First-principles data

DFT-r2SCAN gives Hg₃SSe₂ [P3m1, no. 156] (external pressure of 8 GPa) (remark: without LO-TO splitting) a highest zone-center phonon frequency of 312 cm-1. DFT-r2SCAN predicts that Sr₃Zn [P4/mmm, no. 123] has a lattice constant a of 4.009 Å, a lattice constant c of 10.43 Å, a density of 3.251 g/cm³, a mean distance to the nearest neighbour of 3.544 Å and a mean distance from Sr to its 12 nearest neighbours of 4.005 Å. DFT-HSE06 gives Li₂Si [R3̄m, no. 166] a volume of 16.6 Å³/atom. HISS predicts that Zr₅Ta [P6̄2m, no. 189] (remark: doubtful: the cell is unstable against strain in DFT) has a shear modulus (Hill average) of 43.81 GPa, a Young's modulus (Hill average) of 116.7 GPa, an elastic constant C11 of 165.1 GPa, an elastic constant C12 of 105.8 GPa, an elastic constant C13 of 69.10 GPa and an elastic constant C33 of 227.3 GPa.